Simulation summary

Within HSE06, PtSe₂ (space group Pbca, no. 61) is found to have a calculated electronic band gap of a single layer of 2.49 eV. Within r2SCAN+rVV10, Tl₈NpS₆ (space group R3̄, no. 148) is found to have a calculated electronic band gap of a single layer of 1.23 eV and a calculated minimum vertical band gap of the free-standing layer of 1.24 eV. Cu₂ZrBr₆ (space group R3̄, no. 148) was studied in r2SCAN+rVV10, where its calculated electronic band gap of a single layer equals 1.48 eV and its calculated minimum vertical band gap of the free-standing layer equals 1.61 eV. CuC5O2N2H3Br (space group Pmc21) was studied in r2SCAN+rVV10, where its calculated electronic band gap of a single layer equals 0.00 eV and its calculated band gap of the insulating spin channel in the monolayer equals 1.78 eV. ordered Zr₀.₅Ti₀.₅S₂ (space group C2/m, no. 12) was studied in HSE06, where its calculated electronic band gap of a single layer equals 1.25 eV. Within HSE06, CoBr₂ (space group P3̄m1, no. 164) is found to have a calculated electronic band gap of a single layer of 3.53 eV. Within HSE06, AlS (space group P63/mmc) is found to have a calculated electronic band gap of a single layer of 2.82 eV. Mn₂PdO₆ (space group C2/m, no. 12) was studied in HSE06, where its calculated electronic band gap of a single layer equals 3.63 eV.